Simulation summary

formula; theory; remark; energy change of the surface reaction, each species adsorbed on its own [eV]
AlClI3* → AlI3* + Cl* on the Al-terminated NiAl(100) surface; RPBE//rev-vdW-DF2; "this method puts whole depositions too far uphill; an adsorbate has partly split"; -0.04